triclinic Fe$_8$Pt$_6$CoPd in P$\bar{1}$, triclinic; HSE (remark: doubtful: the cells may differ in a second way, such as a distortion that only some of them made, so their differences needn't come from the stated change); electronic DOS in a window of about ±0.4 eV centered on the Fermi energy 0.217 states/eV per atom; spin polarization near the Fermi level -21.01 %
NbV2C2 in R-3m, neutral V vacancy, 35-atom cell; r²SCAN+SOC; electronic DOS in a window of about ±0.4 eV centered on the Fermi energy 0.492 states/eV per atom